Task: estimate the r2SCAN+rVV10 result for AgAlGeTe$_4$ [I$\bar{4}$, #82].
Answer: electric field gradient V$_{zz}$ at Ge -0.35 ×10²¹ V/m², η$_Q$(Ge) 0.00, Ge quadrupolar coupling constant C$_Q$ (absolute value) 1.65 MHz, highest-frequency Ge NQR line 0.276 MHz, electric field gradient V$_{zz}$ at Te 43.3 ×10²¹ V/m² and η$_Q$(Te) 0.71

Q: What does DFT (r2SCAN) give for Sc$_6$MoSb$_2$ [P$\bar{6}$2m, #189]?
A: The R(450 nm) is 43 %, the R(550 nm) is 43 %, the R(633 nm) is 54 % and the R(650 nm) is 56 %.

Task: estimate the DFT (r2SCAN) result for MgZrZnGa [Pmmm, #47].
Answer: electric field gradient V$_{zz}$ at Mg 1.54 ×10²¹ V/m², η$_Q$(Mg) 0.25, Mg quadrupolar coupling constant C$_Q$ (absolute value) 7.43 MHz, highest-frequency Mg NQR line 2.20 MHz, electric field gradient V$_{zz}$ at Zr -3.13 ×10²¹ V/m² and η$_Q$(Zr) 0.49

Q: What does DFT (r2SCAN) give for Ba$_5$Pt$_2$ [C2/c, #15]?
A: The atomic volume is 41 Å³ per atom.

Task: estimate the r2SCAN+U+rVV10 result for Cs3HgMn2Br9 [R3m].
Answer: magnetic moment 0.0 μB per atom

Task: estimate the DFT (r2SCAN) result for ZrTi$_3$Zn [P$\bar{1}$, #2].
Answer: n(Zr 4d) per atom summed over filled states 3.3, centre of gravity of the occupied Zr 4d states with respect to the Fermi energy -1.25 eV, n(Ti 3d) per atom summed over filled states 3.0, centre of gravity of the occupied Ti 3d states with respect to the Fermi energy -1.09 eV, n(Zn 3d) per atom summed over filled states 9.9 and centre of gravity of the occupied Zn 3d states with respect to the Fermi energy -7.02 eV

Task: estimate the r2SCAN+rVV10 result for RbTbS$_2$ [R$\bar{3}$m, #166] (remark: 4f levels left out).
Answer: bandgap pressure coefficient α$_P$ -44.5 meV/GPa, calculated hydrostatic deformation potential of the gap (dE_g/dlnV) 2.18 eV, calculated volume deformation potential of the minimum direct band gap 2.36 eV and hydrostatic bulk modulus 48.9 GPa

Task: estimate the DFT (r2SCAN) result for IrZn$_8$ [I4/mmm, #139].
Answer: Ir 5d contribution to N(E$_F$) in states per eV per Ir atom 0.41 and Zn 3d contribution to N(E$_F$) in states per eV per Zn atom 0.007

Task: estimate the r2SCAN+U+rVV10 result for TlPbCoCl$_5$ [C2/c, #15].
Answer: m$_e$*[010] 18 m₀ and conduction-band effective mass at 4° from the a axis 19 m₀

Task: estimate the DFT (r2SCAN) result for Sc$_4$Zr$_2$Sn$_3$C$_3$ [C2/c, #15].
Answer: n(Sc 3d) per atom summed over filled states 1.8, n(Zr 4d) per atom summed over filled states 2.9, n(Sn 5s) per atom summed over filled states 1.5, centre of gravity of the occupied Sn 5s states with respect to the Fermi energy -7.16 eV, n(Sn 5p) per atom summed over filled states 2.9 and centre of gravity of the occupied Sn 5p states with respect to the Fermi energy -2.48 eV

Task: estimate the r2SCAN+rVV10 shifted to the HSE06 gap result for Cs4KBr5 [I4/mmm].
Answer: direct optical absorption onset E$_{onset}$ at 1 μm⁻¹ 5.50 eV, calculated onset energy in excess of the band gap E$_g$ 0.03 eV, direct optical absorption onset E$_{onset}$ at 10 μm⁻¹ 6.13 eV, direct-transition absorption coefficient α(589 nm) 0.00 per μm and η$_{max}$ of an ideal 0.5 μm thick solar cell (direct transitions only) 0.0 %

Q: What does DFT (r2SCAN) give for LaNiPdAl [R3m, #160]?
A: The electric field gradient V$_{zz}$ at Al is 3.49 ×10²¹ V/m², the η$_Q$(Al) is 0.00, the Al quadrupolar coupling constant C$_Q$ (absolute value) is 12.4 MHz and the highest-frequency Al NQR line is 3.71 MHz.

Task: estimate the r2SCAN+U+rVV10 result for Fe$_2$TcBr$_8$ [C2/m, #12].
Answer: Néel temperature T$_N$ 55 K, mean-field ordering temperature 131 K, Θ$_{CW}$ -45 K, total magnon bandwidth W$_{mag}$ 33 meV, maximum spin wave speed c$_{max}$ 5.3 km s⁻¹ and minimum spin-wave velocity 1.8 km s⁻¹

Q: What does DFT (r2SCAN) give for Eu$_2$Ge [Pnma, #62]?
A: The B$_0$ is 34 GPa.

Task: estimate the r2SCAN+rVV10 result for Rb$_3$NbS$_4$ [Pnma, #62].
Answer: bulk modulus divided by modulus of rigidity 2.26, longitudinal acoustic velocity 3.17 km s⁻¹, S-wave velocity V$_S$ 1.67 km s⁻¹, average acoustic velocity 1.87 km s⁻¹, Debye temperature (Θ$_D$) 176 K and theoretical minimum κ$_L$ 0.36 W m-1 K-1

Task: estimate the DFT (r2SCAN) result for ScCo$_2$ [Fd$\bar{3}$m, #227].
Answer: Drude plasma energy ħΩ_p 3.59 eV, rms band velocity at the Fermi level 2.69 ×10⁵ m/s, ρ$_{0λ}$ product 12.5 ×10⁻¹⁶ Ω m² and spin polarization of the current 37 %

Q: What does r2SCAN shifted to the HSE06 gap give for CuMgO2 [Cmme]?
A: The direct optical absorption onset E$_{onset}$ at 1 μm⁻¹ is 3.27 eV, the calculated onset energy in excess of the band gap E$_g$ is 0.24 eV, the direct optical absorption onset E$_{onset}$ at 10 μm⁻¹ is 3.47 eV, the direct-transition absorption coefficient α(589 nm) is 0.00 per μm and the η$_{max}$ of an ideal 0.5 μm thick solar cell (direct transitions only) is 2.4 %.

Q: What does r2SCAN+rVV10 give for NaCdSe [P$\bar{1}$, #2]?
A: The E$_{hull}$ is 62 meV atom⁻¹, the cohesive energy E$_c$ is 2.55 eV atom⁻¹ and the ρ is 4.86 g/cc.

Task: estimate the DFT (r2SCAN) result for La$_2$RhPd$_2$ [Amm2, #38].
Answer: Drude plasma energy ħΩ_p 3.76 eV, rms band velocity at the Fermi level 5.00 ×10⁵ m/s, ρ$_{0λ}$ product 18.5 ×10⁻¹⁶ Ω m², minimum unscreened plasma frequency 3.29 eV, Drude plasma energy (maximum over directions) 4.02 eV and resistivity–mean free path product along the best axis 15.7 ×10⁻¹⁶ Ω m²

Task: estimate the hybrid DFT (HSE06) result for C5H8N6O [P-1].
Answer: calculated minimum direct band gap 4.23 eV and calculated E$_{gap}$ with SO coupling 4.16 eV

Task: estimate the DFT (r2SCAN) result for La$_3$NbO$_7$ [C222$_1$, #20].
Answer: conduction-band density-of-states effective mass 3.7 m₀, conduction-band effective DOS at 300 K 1.8e+20 cm^-3, CB1–CB2 separation 0.01 eV, effective mass (holes) 2.4 m₀, hole DOS effective mass 4.0 m₀ and hole effective density of states (Nv) at 300 K 2e+20 cm^-3

Q: What does r2SCAN+rVV10 give for C$_{12}$H$_{10}$CuN$_4$O$_{11}$ [P$\bar{1}$, #2]?
A: The electric field gradient V$_{zz}$ at Cu is -11.1 ×10²¹ V/m², the η$_Q$(Cu) is 0.05, the Cu quadrupolar coupling constant C$_Q$ (absolute value) is 59.2 MHz and the highest-frequency Cu NQR line is 29.6 MHz.

Q: What does DFT (r2SCAN) give for Y$_3$Mg$_2$In$_4$ [C2/m, #12]?
A: The Im ε$_{inter}$ at ħω = 0.5 eV is 56, the Im ε$_{inter}$ at ħω = 0.75 eV is 32, the Im ε$_{inter}$ at ħω = 1 eV is 21, the Im ε$_{inter}$ at ħω = 1.25 eV is 22, the Im ε$_{inter}$ at ħω = 1.5 eV is 20 and the Im ε$_{inter}$ at ħω = 2 eV is 19.

Q: What does DFT (r2SCAN) give for Sc$_8$FeGa$_3$ [P6$_3$mc, #186]?
A: The Drude plasma energy ħΩ_p is 1.11 eV, the rms band velocity at the Fermi level is 1.15 ×10⁵ m/s, the ρ$_{0λ}$ product is 50.5 ×10⁻¹⁶ Ω m², the minimum unscreened plasma frequency is 0.97 eV, the Drude plasma energy (maximum over directions) is 1.35 eV and the resistivity–mean free path product along the best axis is 35.8 ×10⁻¹⁶ Ω m².